Computed values

KTlAgTaSe4 (I222) was studied in r2SCAN+D3(BJ)-ATM, where its E_f equals -0.83 eV per atom.